Calculated properties

Task: estimate the GGA-PBEsol result for Hf3Zn2 (P4/mmm).
Answer: bulk modulus B0 123 GPa

Task: estimate the r²SCAN result for fluorine incorporated on the oxygen sublattice (site 2 of 3) in Na3NpO4 (Fmmm) (1 in 16) (remark: doubtful: it includes the strain energy of another functional's geometry).
Answer: ΔE_sub -0.59 eV